DFT results

| formula | system | theory | remark | EA [eV] |
|---|---|---|---|---|
| Al4Te2SeS | two-dimensional crystal | DFT-LDA | doubtful | 4.05 |